Calculated properties

r2SCAN predicts that SrCuZn3 (Cmcm, No. 63) has a quadrupole coupling size (Cu) of 9.44 MHz and a highest NQR line (Cu) of 4.92 MHz.

r2SCAN predicts that YAg2Al3 (P6/mmm, No. 191) has a quadrupole coupling size (Al) of 1.29 MHz and a highest NQR line (Al) of 0.362 MHz.

r²SCAN+U predicts that TlNpSnBr6 (P-31c, No. 163) has a quadrupole coupling size (Br) of 90.3 MHz and a highest NQR line (Br) of 48.1 MHz.

r2SCAN gives KZrS2 (R-3m) a quadrupole coupling size (Zr) of 7.82 MHz, a highest NQR line (Zr) of 2.35 MHz, a field gradient Vzz (S) of -0.42 ×10²¹ V/m², a field gradient's asymmetry (S) of 0.00, a quadrupole coupling size (S) of 0.703 MHz and a highest NQR line (S) of 0.351 MHz.

r2SCAN gives CuSb (Cmcm, No. 63) a quadrupole coupling size (Sb) of 325 MHz and a highest NQR line (Sb) of 97.5 MHz.

r2SCAN gives Ti2V2Rh (I4/mmm, No. 139) a quadrupole coupling size (V) of 3.97 MHz, a highest NQR line (V) of 0.848 MHz, a field gradient Vzz (Rh) of -5.43 ×10²¹ V/m² and a field gradient's asymmetry (Rh) of 0.18.

r²SCAN+U+rVV10 gives RbKMnBr4 (P21/m) a quadrupole coupling size (K) of 1.25 MHz, a highest NQR line (K) of 0.692 MHz, a field gradient Vzz (Mn) of 1.13 ×10²¹ V/m², a field gradient's asymmetry (Mn) of 0.30, a quadrupole coupling size (Mn) of 9.02 MHz and a highest NQR line (Mn) of 2.66 MHz.

r²SCAN+U gives Sr2EuCu2NbO8 (I4/mcm) a quadrupole coupling size (Cu) of 64.0 MHz, a highest NQR line (Cu) of 32.0 MHz, a field gradient Vzz (Nb) of -10.4 ×10²¹ V/m², a field gradient's asymmetry (Nb) of 0.00, a quadrupole coupling size (Nb) of 80.3 MHz and a highest NQR line (Nb) of 13.4 MHz.

r2SCAN predicts that Sr2TaPt7P3 (I-4m2, No. 119) has a quadrupole coupling size (Ta) of 63.7 MHz and a highest NQR line (Ta) of 13.7 MHz.

r2SCAN predicts that CaCu4Zn8 (I4/mmm, No. 139) has a quadrupole coupling size (Cu) of 12.6 MHz and a highest NQR line (Cu) of 6.33 MHz.

r2SCAN predicts that CaLaNi6Pd2B2 (P6/mmm) has a quadrupole coupling size (B) of 0.512 MHz and a highest NQR line (B) of 0.256 MHz.

r2SCAN predicts that Cu2MnCr3Se8 (R-3m, No. 166) has a quadrupole coupling size (Mn) of 3.60 MHz, a highest NQR line (Mn) of 1.08 MHz, a field gradient Vzz (Cr) of -0.85 ×10²¹ V/m², a field gradient's asymmetry (Cr) of 0.58, a quadrupole coupling size (Cr) of 3.08 MHz and a highest NQR line (Cr) of 1.62 MHz.

r²SCAN+rVV10 predicts that NaClO2·3H2O (P-1) has a quadrupole coupling size (Cl) of 104 MHz and a highest NQR line (Cl) of 54.1 MHz.

r2SCAN predicts that MgGa4Al (P6/mmm) has a quadrupole coupling size (Ga) of 10.2 MHz, a highest NQR line (Ga) of 5.12 MHz, a field gradient Vzz (Al) of -0.70 ×10²¹ V/m², a field gradient's asymmetry (Al) of 0.06, a quadrupole coupling size (Al) of 2.48 MHz and a highest NQR line (Al) of 0.744 MHz.

r2SCAN gives ZrTiAuIn (P4mm) a quadrupole coupling size (Ti) of 11.5 MHz, a highest NQR line (Ti) of 2.46 MHz, a field gradient Vzz (In) of -13.9 ×10²¹ V/m², a field gradient's asymmetry (In) of 0.00, a quadrupole coupling size (In) of 259 MHz and a highest NQR line (In) of 43.1 MHz.

r2SCAN predicts that TmCu2Ge2 (I4/mmm) has a quadrupole coupling size (Ge) of 24.3 MHz and a highest NQR line (Ge) of 4.05 MHz.

r2SCAN gives CuMnTe3 (P-1, No. 2) a quadrupole coupling size (Mn) of 9.36 MHz and a highest NQR line (Mn) of 2.64 MHz.

r2SCAN predicts that Mg2MnCr3S8 (R-3m, No. 166) has a quadrupole coupling size (Mn) of 7.76 MHz, a highest NQR line (Mn) of 2.33 MHz, a field gradient Vzz (Cr) of -0.96 ×10²¹ V/m², a field gradient's asymmetry (Cr) of 0.78, a quadrupole coupling size (Cr) of 3.49 MHz and a highest NQR line (Cr) of 1.92 MHz.

r²SCAN+rVV10 predicts that KNa2Mg2H7 (I4/mmm, No. 139) has a quadrupole coupling size (Na) of 1.95 MHz, a highest NQR line (Na) of 0.976 MHz, a field gradient Vzz (Mg) of 0.021 ×10²¹ V/m², a field gradient's asymmetry (Mg) of 0.00, a quadrupole coupling size (Mg) of 0.100 MHz and a highest NQR line (Mg) of 0.030 MHz.

r2SCAN predicts that InMo4S8 (F-43m, No. 216) has a quadrupole coupling size (Mo) of 1.44 MHz and a highest NQR line (Mo) of 0.408 MHz.

r2SCAN predicts that BaCo2Sn8 (Cccm) has a quadrupole coupling size (Co) of 18.6 MHz and a highest NQR line (Co) of 3.78 MHz.

r2SCAN predicts that LaMg2InSn (I4mm, No. 107) has a quadrupole coupling size (Mg) of 2.34 MHz, a highest NQR line (Mg) of 0.636 MHz, a field gradient Vzz (In) of 5.63 ×10²¹ V/m², a field gradient's asymmetry (In) of 0.00, a quadrupole coupling size (In) of 105 MHz and a highest NQR line (In) of 17.5 MHz.

r²SCAN+rVV10 predicts that Ba4AsOTe (Cmcm) has a quadrupole coupling size (O) of 2.10 MHz, a highest NQR line (O) of 0.628 MHz, a field gradient Vzz (Te) of 5.01 ×10²¹ V/m² and a field gradient's asymmetry (Te) of 0.35.

r²SCAN+rVV10 gives SrEuI2F2 (P4mm, No. 99) a quadrupole coupling size (Eu) of 180 MHz, a highest NQR line (Eu) of 53.9 MHz, a field gradient Vzz (F) of 0.56 ×10²¹ V/m² and a field gradient's asymmetry (F) of 0.21.

r2SCAN gives La6PdZn2 (P-62m, No. 189) a quadrupole coupling size (Zn) of 11.5 MHz and a highest NQR line (Zn) of 3.45 MHz.

r2SCAN predicts that Sr2Pt2Al (C2/c, No. 15) has a quadrupole coupling size (Al) of 6.71 MHz and a highest NQR line (Al) of 1.94 MHz.

r2SCAN gives ScHfCu4 (P4/mmm, No. 123) a quadrupole coupling size (Hf) of 469 MHz and a highest NQR line (Hf) of 100 MHz.

r²SCAN+rVV10 predicts that ordered BiSBr0.5Cl0.5 (Pmm2, No. 25) has a quadrupole coupling size (Cl) of 17.0 MHz and a highest NQR line (Cl) of 8.58 MHz.

r²SCAN+rVV10 gives LiGa4AlTe8 (P-42m, No. 111) a quadrupole coupling size (Ga) of 15.7 MHz, a highest NQR line (Ga) of 8.58 MHz, a field gradient Vzz (Al) of 0.076 ×10²¹ V/m², a field gradient's asymmetry (Al) of 0.00, a quadrupole coupling size (Al) of 0.269 MHz and a highest NQR line (Al) of 0.081 MHz.

r²SCAN+U gives BaMn(PO4)2 (P-3, No. 147) a quadrupole coupling size (Mn) of 7.68 MHz, a highest NQR line (Mn) of 2.30 MHz, a field gradient Vzz (P) of -2.15 ×10²¹ V/m² and a field gradient's asymmetry (P) of 0.00.

r2SCAN gives NaNdO2 (I41/amd) a quadrupole coupling size (O) of 1.01 MHz and a highest NQR line (O) of 0.277 MHz.

r2SCAN gives La2Pd4CuSn3 (P-4m2, No. 115) a quadrupole coupling size (Cu) of 20.2 MHz and a highest NQR line (Cu) of 10.1 MHz.